Simulation summary

r2SCAN meta-GGA predicts that a Zn atom (bonded to 5 O; to 4 O without the defect; 3.15 Å from the defect) at an O vacancy holding two H (charge 0; as two H on metals; the missing O was bonded to 2 In and 2 Zn; nearest metals Zn at 2.1 Å, Zn at 2.2 Å, In at 2.2 Å, In at 2.5 Å and Zn at 3.5 Å) in amorphous indium gallium zinc oxide with an atomic ratio of In:Ga:Zn = 1:1:2 (remark: such values missed their lab check; a learned potential made the glass) has a QCC C_Q for Zn-67 of 26.7 MHz and an electric field gradient asymmetry parameter of 0.36.

r2SCAN on r2SCAN+rVV10 geometries gives a C atom (in C6H16NSi; bonded to 3 H and C; one of 2 alike) of the adsorbed product of the step O-H* + SiMe3(NEt2) → O-SiMe2(NEt2)* + CH4 on silanol-terminated SiO<sub>2</sub> (α-cristobalite, (101) face) with 4.9 single ≡Si–OH sites per nm² (areal coverage of 0.61 per square nanometer) (remark: the product may have lower forms) a Q<sub>Bader</sub> of C (ground state) of 0.00 e, a Bader charge on C in the core-hole state, including the charge of the hole of -1.09 e, a screening electrons gained by the adsorbate with the core hole (Bader count, which overstates charge transfer) of 0.06 and an initial-state C 1s CLS range over like atoms (max − min) of 0.30 eV.

r2SCAN-D4//ωB97X-D3(BJ) gives the gas-phase ion-pair formation e⁻ + SiH2(iPr) → SiH(iPr)⁺ + H⁻ + e⁻ (remark: not checked against measurements) a minimum energy thermochemically required for the reaction at 0 K of 10.02 eV.

HISS predicts that a vacant O site near the interface of SiO<sub>2</sub> on Si<sub>3</sub>N<sub>4</sub> (d = 4.0 Å from interface 1 into a-SiO<sub>2</sub>, local coordination 2 × Si, E<sub>F</sub> = E<sub>V</sub> (a-Si<sub>3</sub>N<sub>4</sub>), μ ref. O<sub>2</sub> molecule) (remark: one site in one model; not checked against measurements) has a defect formation energy in charge state 0 of 5.17 eV.

r2SCAN-D4//ωB97X-D3(BJ) predicts that e + Ir(CO)<sub>3</sub>(NO) → CO + Ir(CO)<sub>2</sub>(NO)+ + 2e (dissociative ionization, gas phase) (remark: not checked against measurements) has a minimum energy thermochemically required for the reaction at 0 K of 10.33 eV.

r2SCAN meta-GGA gives an O atom (bonded to 1 In and 2 Ga; 2.61 Å from the defect) at an O vacancy holding one H (charge +1; as H on metal; the missing O was bonded to 2 In, 1 Ga and 1 Zn; nearest metals In at 2.0 Å, Zn at 2.1 Å, Ga at 2.2 Å, In at 2.8 Å and Zn at 3.2 Å) in glassy InGaZnO<sub>4</sub> (remark: such values missed their lab check; a learned potential made the glass) a ¹⁷O C_Q of 6.37 MHz and an electric field gradient asymmetry parameter of 0.47.

r2SCAN+rVV10 predicts that tetragonal (P42/nmc) HfO2 with In on 6.25% of the cation sites and compensating vacancies on 1.56% of the O sites (clamped to the polar phase's (111) plane at 0% biaxial strain, in its own lowest orientation, one quasi-random Hf30In2O63 cell) (remark: the tetragonal cell is distorted, and is tetragonal only on average) has a volume/cation of 33.20 Å³ and an in-plane film stress, averaged over the two in-plane directions (tensile > 0) of -0.5 GPa.

ωB97M-V//ωB97X-D3(BJ) predicts that the reaction CH<sub>3</sub>F(g) + e⁻ → CH<sub>2</sub>F⁺(g) + H(g) + 2e⁻ has a minimum energy thermochemically required for the reaction at 0 K of 13.22 eV.

rev-vdW-DF2//r2SCAN+rVV10 gives the etch reaction 1/2 In2O3(s) + 3 HCl(g) + PMe3(g) → InCl3(PMe3)(g) + 1.5 H2O(g) of In<sub>2</sub>O<sub>3</sub> (bulk) (Ia-3) (remark: only r2SCAN+rVV10 has a lab check's verdict; the last uptake includes an O atom's return to its site) a ΔE<sub>overall</sub> per atom removed of -1.76 eV.

ωB97M-V//ωB97X-D3(BJ) gives the electron-impact fragmentation of N<sub>2</sub>H gas into the cation N<sub>2</sub>⁺ and the atomic anion H⁻ (parent molecule: diazenyl radical) (remark: not checked against measurements; unsure, as CCSD(T) disagrees; the neutral has a lower form) a minimum energy thermochemically required for the reaction at 0 K of 14.90 eV.

PBEsol on r2SCAN geometries gives Co diffusion via vacancies in niobium diboride (NbB<sub>2</sub>) (P6/mmm, no. 191) (substitutional on the Nb site, paired with V_Nb) (remark: not checked against measurements) a binding energy of the solute–vacancy pair (positive values mean binding) of -0.01 eV.

PBE0-D3(BJ)//ωB97X-D3(BJ) predicts that gaseous WH3 (name: tungsten trihydride) (remark: not checked against measurements; a ground state's spin is unsure) has an IP_ad (cation rearranges during geometry optimization) of 8.57 eV.

LDA on PBEsol geometries gives H atoms randomly occupying interstitial sites in nickel monosilicide (NiSi) (Pnma, no. 62) (6.2 defects per 100 lattice sites) a density of states at the Fermi level of 0.30 states/(eV atom).

BEEF-vdW on rescaled rev-vdW-DF2 geometries predicts that Al_Ni in δ-Ni<sub>2</sub>Si(100) (Ni-terminated, 3.8 Å below the surface) (lattice constants ordered b < a < c, aluminum displaced from the site upon relaxation) (remark: the same calculation in rev-vdW-DF2 missed its lab check on pure metals; the clean slab may be magnetic; a host atom moved far off its site) has a reaction energy for substituting Al for Ni, consuming solid Al and forming ferromagnetic solid Ni of 0.79 eV.

rev-vdW-DF2//r2SCAN+rVV10 gives the etch step *MoCl2 + *Cl → MoCl3(g) (the Mo is an adatom, and takes Cl from the terrace) on Mo(110) with 5.4 Cl per nm² on its terrace (1.12 nm² cell) (remark: not checked against measurements) an energy of reaction forming the adsorbed product, lowest-energy structure found of 0.55 eV.

r2SCAN on r2SCAN+rVV10 geometries gives an O atom (in H2HfO2; bonded to H and Hf, and to Hf of the surface) of the adsorbed product of the step O-H* + O-Hf(OH)3* → (O)2Hf(OH)2* + H2O (earlier: HfCl4 binds at O-H and loses Cl as HCl, then H2O replaces the grafted group's Cl with OH, releasing HCl (three times)) on surface-hydroxylated m-HfO<sub>2</sub>(-111) (2.3 OH_t and 2.3 OH_br per nm²) (areal coverage of 0.76 per square nanometer) (remark: the product may have lower forms) a Q<sub>Bader</sub> of O (ground state) of -1.34 e, a Bader charge on O in the core-hole state, including the charge of the hole of -0.83 e and a screening electrons gained by the adsorbate with the core hole (Bader count, which overstates charge transfer) of 0.27.

DD-PBE0 on r2SCAN+rVV10 geometries predicts that MgO:Sr (rock salt, 1 Sr_Mg in 16 f.u.) (stress-free, space group Im-3m) (remark: not checked against measurements) has a theoretical electronic band gap of 7.46 eV.

LC-ωPBE-D3(BJ)/SMD//B3LYP-D4 with no outer waters predicts that the displacement of 2 H<sub>2</sub>O from aqueous [Cd(H<sub>2</sub>O)<sub>7</sub>]²⁺ by C<sub>6</sub>H<sub>5</sub>O<sub>7</sub>³⁻ to form [Cd(C<sub>6</sub>H<sub>5</sub>O<sub>7</sub>)(H<sub>2</sub>O)<sub>5</sub>]⁻ (ligand, in any protonation state: citrate) (remark: the same calculation in ωB97M-V/SMD missed its lab check; the method's mean absolute error on like measurements is 8.8 log units) has a lg K for complex formation at 25 °C of 15.5.

r2SCAN with half a core hole predicts that an O atom (neighbours Zn at 1.90 Å (which has 4 O), Zn at 1.90 Å (4 O), In at 2.10 Å (5 O)) in amorphous indium gallium zinc oxide with an atomic ratio of In:Ga:Zn = 1:1:4 (quenched structure 1, no defects, broadening of 1 eV, energy axis shifted so the ZnO peak matches experiment) (remark: such values missed their lab check; a learned potential made the glass) has an O K-edge XANES onset energy at σ = 0.25 Mb of 531.46 eV, an O K-edge XAS intensity-weighted average energy (IWAE, 528–548 eV) of 538.70 eV, an energy of the 1st of 5 peaks in the oxygen K-edge X-ray absorption spectrum of 532.7 eV, a hν at the 2nd of 5 O K-edge absorption maxima of 534.3 eV, an E<sub>peak</sub> (O K-edge absorption, peak 3 of 5) of 535.9 eV and a X-ray absorption peak energy E<sub>p</sub> (O K edge, 4th of 5 peaks) of 540.0 eV.

scalar-relativistic r2SCAN gives an isolated neutral Mg–S atom pair (interaction energy as a fraction of the bare internuclear repulsion, lowest state identified) (remark: not checked against measurements) an interatomic screening function at 0.125 Å separation of 0.444, an interatomic screening function at 0.15 Å separation of 0.392, an interatomic screening function at 0.2 Å separation of 0.306, an interatomic screening function at 0.25 Å separation of 0.241, an interatomic screening function at 0.3 Å separation of 0.193 and an interatomic screening function at 0.35 Å separation of 0.159.

ωB97M-V//r2SCAN+rVV10 gives the reaction In(CH3)3(g) → In(CH3)2* + CH3* (dissociative adsorption; In(CH3)2 goes to the P atom and CH3 to the In atom) at the two atoms of one dimer (bare In and bare P) on clean (2×4)-reconstructed (001) surface of InP with mixed dimers (slab model with a 2.77 nm² lateral cell) (remark: r2SCAN+rVV10 missed its lab check on barriers) an energy barrier measured from the adsorbed state of 0.31 eV, an energy of the transition state above the separated reactants of -0.61 eV and a reverse barrier of 0.77 eV.

ωB97X-D3(BJ) gives gaseous MoO2(Me-amd)2⁺ (doublet, cation of: bis(N,N'-dimethylacetamidinato)dioxomolybdenum) a net Hirshfeld charge on the Mo atom of 0.92 e, a Hirshfeld charge per O atom of -0.32 e, a least positive Hirshfeld charge on one N,N'-dimethylacetamidinato ligand of 0.13 e, a most positive Hirshfeld charge on one N,N'-dimethylacetamidinato ligand of 0.58 e, a Hirshfeld atomic spin population of molybdenum of 0.00 and a least positive Hirshfeld spin population of any oxygen atom of 0.00.

r2SCAN+rVV10 gives a 5-layer stack of WS2 in AbA BcB CaC AcA CaC stacking (registry given bottom first, anions in caps) a perpendicular separation of neighbouring atomic planes across the gap between layers 1 and 2 from the bottom of 3.127 angstrom, a perpendicular separation of neighbouring atomic planes across the gap between layers 2 and 3 from the bottom of 3.117 angstrom, a perpendicular separation of neighbouring atomic planes across the gap between layers 3 and 4 from the bottom of 3.125 angstrom and a perpendicular separation of neighbouring atomic planes across the gap between layers 4 and 5 from the bottom of 3.134 angstrom.

PBEsol + transition-state theory with r2SCAN vibrations gives an Al vacancy defect (Vac<sub>Al</sub>) in Al<sub>3</sub>Ni (Pnma, no. 62) (remark: the same calculation in r2SCAN missed its lab check on diffusion in compounds) a log10(D<sub>defect</sub>,a / cm² s⁻¹) at 300 °C of -7.1.

PBE0-D3(BJ)//ωB97X-D3(BJ) gives the gas-phase ion-pair formation e⁻ + MgCl(NHMe) → Mg(NHMe)⁺ + Cl⁻ + e⁻ (remark: not checked against measurements) a minimum energy thermochemically required for the reaction at 0 K of 8.30 eV.

transition-state theory on r2SCAN+rVV10 predicts that the reaction Ge2H6 → GeH3* + GeH3* on bare Ge(100), with buckled dimers (p(2×2)) (1.28 nm² cell, gas at 10 Pa) (remark: this method missed its lab check on sticking probabilities; a lower path may exist; with estimated vibrations) has a log10 of the attempt frequency for reaction from the adsorbed state in s⁻¹ at 250 °C of 14.2 and a log10(k/s⁻¹) from the adsorbed state at 250 °C of 5.3.

ωB97X-D3(BJ) gives gaseous Ru(EtCp)(CO)⁻ (triplet, anion of: carbonyl(ethylcyclopentadienyl)ruthenium) a net Hirshfeld charge on the Ru atom of 0.00 e, a Hirshfeld charge on the EtCp ligand of -0.57 e, a Hirshfeld charge on the CO ligand of -0.43 e, a Hirshfeld atomic spin population of ruthenium of 1.58, a Hirshfeld spin population on the ethylcyclopentadienyl ligand of 0.22 and an integrated spin density on the CO ligand (Hirshfeld partitioning) of 0.19.

HSE06 ΔSCF on r2SCAN geometries gives the O atom (of those within 4 Å) whose 1s level changes most at an O vacancy holding one H (charge +1) in amorphous indium gallium zinc oxide with an atomic ratio of In:Ga:Zn = 4:1:1 (remark: not checked against measurements; a learned potential made the glass; some sites include a lasting rearrangement of the glass) an intersite spread in the chemical shift of the O 1s photoelectron binding energy (1σ, 12 sites) of 0.32 eV.

HISS predicts that H_i in a-In-Ga-O (In:Ga = 3:1) (sample #3, 180 atoms) (remark: a learned potential made the glass; not checked against measurements) has a charge transition level ε(+1/-1) below the CBM using the lowest-energy site of each charge state (-1 state restricted to the hydride) of -0.92 eV and an E<sub>CBM</sub> − ε(+1/-1), each charge state in its own ground-state site of -0.68 eV.

r2SCAN+rVV10 on rescaled r2SCAN geometries gives H in an interstitial position (H<sub>i</sub>) in rhenium (Re) (P6<sub>3</sub>/mmc, no. 194) (in equilibrium with H<sub>2</sub> at 1 bar, compound phases excluded) a log10 of the equilibrium concentration of dissolved H in atoms per host atom at 100 °C of -4.2, a log10 of the equilibrium concentration of dissolved H in atoms per host atom at 400 °C of -3.8 and a log10 of the equilibrium concentration of dissolved H in atoms per host atom at 800 °C of -3.6.

ωB97M-V/SMD//B3LYP-D4 gives the aqueous cleavage of the Si-O bond of Si(CH2NH2)(OH)2-OSiH3 (a cluster model of a low-k film or a silane's monolayer) by water (associative pathway in pure water, 3 extra explicit H2O) (remark: this method missed its lab check) a Gibbs energy change ΔG for forming the prereaction complex from the separated reactants at 25 °C of -20.5 kJ mol⁻¹, a Gibbs free energy difference ΔG at 25 °C of transition state 1 (Si-O formation accompanied by H transfer) with respect to the sum of the isolated reactants of 30.7 kJ mol⁻¹, a free energy of the adduct intermediate relative to the isolated reactants at 25 °C of -5.7 kJ mol⁻¹, a ΔG of TS2 vs. separated reactants (Si–O cleavage, 25 °C) of 20.3 kJ mol⁻¹ and a ΔG<sub>PC</sub> relative to isolated reactants (T = 25 °C) of -14.3 kJ mol⁻¹.

PBE0-D3(BJ)/SMD//B3LYP-D4 predicts that the aqueous cleavage of the Si-O bond of Si(OH)F2-OH by HF2⁻ (3 further explicit waters, etchant at 1 mol/L, associative path) (remark: this method missed its lab check) has a Gibbs energy change ΔG for forming the prereaction complex from the separated reactants at 25 °C of -3.4 kJ mol⁻¹, a Gibbs energy of activation Δ‡G for TS1 measured from the isolated reactants (formation of the Si-F bond, 25 °C) of 21.1 kJ mol⁻¹, a Gibbs free energy of the first intermediate (adduct) relative to the separated reactants at 25 °C of -4.1 kJ mol⁻¹, a ΔG‡ of TS2 (Si–O bond making with H transfer, 25 °C) measured from the separated reactants of 32.0 kJ mol⁻¹, a free energy of intermediate 2 (an adduct) with respect to the isolated reactants at 25 °C of 22.3 kJ mol⁻¹ and a ΔG‡ for Si-O cleavage with H transfer via TS3 measured from the separated reactants at 25 °C of 35.5 kJ mol⁻¹.